compound & space group & functional & remark & energy relative to the Cm ordering [meV atom⁻¹] \\
\hline
AlGaAs2 & Cm & RPBE+D3 & doubtful: it includes the strain energy of another functional's geometry & -0.486 \\